Computed values

compound; space group; case; theory; result
Lu3Ni2AgAl3; P-62m; no spin; r2SCAN meta-GGA; "G 35 GPa; Young's modulus E 94 GPa"
Mg₂TeBr₂; No. 166; -; vdW-DF-cx; "calculated smallest direct bandgap minus fundamental bandgap of an isolated layer 0.46 eV; ionisation energy of a free-standing layer 5.17 eV; vacuum level difference across the freestanding monolayer 0.00 eV; calculated Eg(monolayer) − Eg(bulk) 0.10 eV; isolated-layer net areal moment density m/A 0 μB per nm²"
ZnMoN₂; No. 160; -; r2SCAN meta-GGA; volume 10.3 Å³ per atom
Na₂TaNbO₆; No. 146; gap: HSE06; the Bethe-Salpeter equation (on r²SCAN's bands, from HSE06's gap); E_opt (lowest bright exciton, band gap from HSE06) 4.40 eV